We ran MS1 on Co₂MoNb₃ (Fmm2) and found that its calculated band gap is 0.00 eV. We ran hybrid DFT (HSE06) on LuAl (Pm-3m) (+0.8% uniaxial strain along [001]) and found that its calculated band gap is 0.00 eV. When CaOSZn (P3m1) is calculated with evGW@r2SCAN, the calculated band gap is 4.84 eV. In the lab, CaOSZn (hexagonal, P63mc) shows a band gap of 3.7 eV. When zinc-blende CdTe (ε_biax = +2% in the (111) plane) is calculated with WC, the calculated band gap is 0.48 eV. Experimentally, unstrained CdTe (F-43m) has a band gap of 1.45 eV (bulk). When C₇Ge₅Ti₂ (R3m) (ε_biax = +2.4% in the (0001) plane) is calculated with r2SCAN0, the calculated band gap is 2.45 eV. We ran DFT (LDA) on Br₂HY (P6₃/mmc) (ε_biax = -1.2% in the (0001) plane) and found that its calculated band gap is 3.30 eV. When L12 Pt3Sn (Pm-3m) is calculated with sX-LDA, the calculated band gap is 0.00 eV. When NbOClBr2 (C2) is calculated with r2SCAN+D3(BJ)-ATM, the calculated band gap is 2.35 eV. When Pb3Hg2ZnS6 (P3m1) is calculated with HISS+SOC, the calculated band gap is 1.37 eV. We ran rev-vdW-DF2 on tetragonal O₃PbTi (P4mm) (ε_[100] = -2%, uniaxial) and found that its calculated band gap is 1.83 eV. We ran r2SCAN+D3(BJ) on Bi₄S₃ (R-3m) (with the lattice vectors of Bi₄Se₃) and found that its calculated band gap is 0.00 eV. We ran r2SCAN+rVV10 on AlBiBrS₄Sb (Cm) and found that its calculated band gap is 1.85 eV. We ran hybrid DFT (HSE06) on Bi₃PdZr₂ (P-4m2) and found that its calculated band gap is 0.00 eV. We ran hybrid DFT (HSE06) on F₆HfNa₂ (P-62m) and found that its calculated band gap is 9.75 eV. When triclinic Mg₂O₇V₂ (ε_[100] = -0.8%, uniaxial) is calculated with HISS, the calculated band gap is 5.03 eV. We ran DFT (LDA) on Mo₂Nb₂RhTa (I4mm) (12 GPa) and found that its calculated band gap is 0.00 eV. We ran hybrid DFT (HSE06) on Sc2GeSe (R-3m) and found that its calculated band gap is 0.00 eV. We ran hybrid DFT (HSE06) on Ca₂CuInP₂ (P-6m2) (with the lattice vectors of Ca₂AuCuP₂) and found that its calculated band gap is 0.00 eV. We ran hybrid DFT (HSE06) on Be₂GaLiSe₄ (I-42m) and found that its calculated band gap is 3.45 eV. When ordered In₀.₂₅Al₀.₇₅As (Pmm2) is calculated with hybrid DFT (HSE06), the calculated band gap is 2.02 eV. When ordered TaPTe₀.₂₅Se₀.₇₅ (C2) is calculated with hybrid DFT (HSE06), the calculated band gap is 0.00 eV. We ran DD-RSH-CAM on Ag₂BeSe₄Ti (I-42m) (with the lattice vectors of BeAg₂TiS₄) and found that its calculated band gap is 1.88 eV. When Al₅MgPt (P4/mmm) is calculated with hybrid DFT (HSE06), the calculated band gap is 0.00 eV. When Ba₂CsF₅ (I4/mmm) is calculated with HISS, the calculated band gap is 8.85 eV.